Computed values

TaAu5 (C2/m, No. 12) / DFT-r2SCAN / average volume per atom: 17.6 A^3/atom